Computed values

ZrTi2N2O (space group I4mm) was studied in r2SCAN, where its near-Fermi-level density of states (DOS, window half-width ≈ 0.2 eV) equals 0.486 states/eV per atom.